First-principles data

Within optB86b-vdW, a bilayer of boron phosphide on MoSSe (S-Mo-Se from the bottom) in AbA Cb stacking (stacking written from the bottom layer up, anion sites capitalized, lattice mismatch fully accommodated by strain) (remark: not checked against measurements) is found to have a valence band maximum relative to the vacuum above of -5.107 eV and a conduction band minimum relative to the vacuum above of -4.407 eV.
a parallel bilayer of CdI2-type ZnI2 in AbC AbC stacking (sites lettered from the bottom, anions in capitals) was studied in r²SCAN+rVV10 (remark: not checked against measurements), where its valence band maximum relative to the vacuum above (at 0.22 of the way from Γ to M) equals -6.340 eV, its share of the valence band maximum on layer 1 from the bottom equals 50 %, its share of the valence band maximum on layer 2 from the bottom equals 50 %, its conduction band minimum relative to the vacuum above (at M) equals -3.997 eV, its share of the conduction band minimum on layer 1 from the bottom equals 50 % and its share of the conduction band minimum on layer 2 from the bottom equals 50 %.
Within HSE06 on r²SCAN+rVV10 geometries, a bilayer of GaSe-type GaInS2 (S-In-Ga-S from the bottom) on PtSe2 in AbC BccB stacking (sites lettered from the bottom, anions in capitals, strained to a common lattice) (remark: not checked against measurements) is found to have a valence band maximum relative to the vacuum above (at Γ) of -5.674 eV, a share of the valence band maximum on layer 1 from the bottom of 100 %, a share of the valence band maximum on layer 2 from the bottom of 0.00 %, a conduction band minimum relative to the vacuum above (at 0.44 of the way from Γ to M) of -3.719 eV, a share of the conduction band minimum on layer 1 from the bottom of 95 % and a share of the conduction band minimum on layer 2 from the bottom of 5 %.
Within LDA, an antiparallel GaSe-type AlSe/PtSe$_2$ heterobilayer (AlSe on top) in AbC/AccA stacking (stacking written from the bottom layer up, anion sites capitalized, lattice mismatch fully accommodated by strain) (remark: not checked against measurements) is found to have a valence band maximum relative to the vacuum above of -5.326 eV and a conduction band minimum relative to the vacuum above of -4.175 eV.
monolayer CuInP$_2$Se$_6$ in the CuInP$_2$S$_6$ structure (+1% in-plane biaxial strain, relaxation started from the polar phase, upward polarization) was studied in r2SCAN (remark: not checked against measurements), where its valence band maximum relative to the vacuum above equals -5.698 eV and its conduction band minimum relative to the vacuum above equals -4.382 eV.
AlInS$_3$ monolayer, α-In$_2$Se$_3$ structure, sulfur-aluminum-sulfur-indium-sulfur from the bottom (polarization-flipped form with the fourfold metal on top, at the lattice of the polar form with the fourfold metal at the bottom) was studied in HSE06 on r²SCAN+rVV10 geometries (remark: not checked against measurements), where its valence band maximum relative to the vacuum above (at K) equals -6.157 eV and its conduction band minimum relative to the vacuum above (at Γ) equals -3.531 eV.
a bilayer of GaSe-type GaInS2 (S-In-Ga-S from the bottom) on ZrS2 in AbC BccB stacking (stacking written from the bottom layer up, anion sites capitalized, lattice mismatch fully accommodated by strain) was studied in rev-vdW-DF2 with spin-orbit coupling (remark: not checked against measurements), where its valence band maximum relative to the vacuum above (at 0.24 of the way from Γ to K) equals -6.223 eV, its share of the valence band maximum on layer 1 from the bottom equals 33 %, its share of the valence band maximum on layer 2 from the bottom equals 67 %, its conduction band minimum relative to the vacuum above (at M) equals -5.084 eV, its share of the conduction band minimum on layer 1 from the bottom equals 99 % and its share of the conduction band minimum on layer 2 from the bottom equals 1 %.
an antiparallel CaCl$_2$ bilayer built from CdI$_2$-type layers, AbC AcB stacked (registry given bottom first, anions in caps) was studied in r²SCAN+rVV10 (remark: not checked against measurements), where its valence band maximum relative to the vacuum above (at 0.19 of the way from Γ to K) equals -8.449 eV, its share of the valence band maximum on layer 1 from the bottom equals 43 %, its share of the valence band maximum on layer 2 from the bottom equals 57 %, its conduction band minimum relative to the vacuum above (at M) equals -2.352 eV, its share of the conduction band minimum on layer 1 from the bottom equals 75 % and its share of the conduction band minimum on layer 2 from the bottom equals 25 %.